## D023 Al3Hf
revTPSS results
V/N: 17 A^3/atom

## CaSi7P10 in P1
HSE results
calculated smallest direct gap: 1.70 eV

## ScBiTe3 in R3m
HSE results
calculated smallest direct gap: 1.44 eV
calculated E_gap with SO coupling: 0.00 eV

## BeCsAsO4 in Pna21
r²SCAN results
formation energy from the elements: -2.1 eV/atom

## Sr3Sc4O9 in R3
diffusion Monte Carlo on cohesion (with LDA's fixed nodes, against r2SCAN) results
DMC correction to the cohesive energy: -0.10 eV/atom

## CuGa3As2Te2 in P-4m2
r2SCAN+rVV10 results
V/N: 25 A^3/atom

## YNaCs2Cl6 in Fm-3m
r2SCAN+rVV10 results
density: 3.26 g cm⁻³
formation energy ΔEcp relative to the most competing phases: -30 meV per atom
cohesive energy: 4.03 eV/atom

## delafossite ScCuO2 in R-3m
r²SCAN results
shear modulus of elasticity: 49 GPa
Young's modulus: 133 GPa